Ti4BiN2S (P-6m2), (11-20) surface, 4.8 Å film by BEEF-vdW → WF 4.01 eV